Simulation summary

## IrBiS in No. 198
DFT-r2SCAN results
density: 12.16 g/cm³
energy above the lowest-energy combination of other phases: -36 meV atom⁻¹
crystal binding energy relative to isolated atoms: 4.46 eV atom⁻¹
experimental value: density = 12.41 g/cm³ (pyrite type, 298 K, ordered, X-ray density)

## Nb2BaCsS6 in No. 164
DFT-PBEsol results
density: 4.49 g/cm³
DOS at EF: 0.08 per eV per atom

## BeNi4Co4ThSi4 in No. 140
DFT-r2SCAN results
density: 8.22 g/cm³
crystal binding energy relative to isolated atoms: 5.26 eV atom⁻¹
DOS at EF: 0.479 per eV per atom

## Ag6Cs12F19 in No. 1
DFT-r2SCAN results
density: 5.05 g/cm³
energy above the lowest-energy combination of other phases: 24 meV atom⁻¹
crystal binding energy relative to isolated atoms: 3.43 eV atom⁻¹